We ran WC on Cu4SnSiSe2Te4 (Cm) (remark: doubtful: it includes the strain energy of another functional's geometry) and found that its energy of mixing from Cu2SiSeTe2 and Cu2SnSeTe2 in the Cmc21 structure is 2.564 meV/atom.